DD-RSH-CAM run on ordered inverse spinel dizinc stannate (space group P4_122), Ir dopant on a Sn site finished: nearest-neighbour Ir–O distance, charge state -1 = 2.05 Å, iridium displacement from the lattice site in the -1 charge state = 0.06 Å
HSE06 run on Aurivillius-phase SrBi2Ta2O9 (space group Cmc21), Ir on Sr's site finished: nearest-neighbour Ir–O distance, charge state -1 = 2.04 Å, iridium displacement from the lattice site in the -1 charge state = 1.09 Å